DFT results

When Ni3PdIn8 [Pm-3m] is calculated with r²SCAN (remark: doubtful), the mean density of states in a window of roughly ±0.4 eV centred on EF is 0.382 states/eV per atom. We ran r²SCAN on Zn2PBr [I-42d] and found that its electron effective mass is 0.18 m_0.